We ran MS-PBEl on Ti₂Ni₃Al intermetallic in P4/mmm and found that its DOS near E_F (about ±0.2 eV) is 0.938 states/eV per atom.